{"compound": "Li5Mg", "space_group": "P-62m", "method": "r2SCAN", "remark": "doubtful: it includes the strain energy of another functional's geometry", "enthalpy of mixing ΔH_mix with respect to pure P63/mmc magnesium and P63/mmc lithium [meV per atom]": -14.42}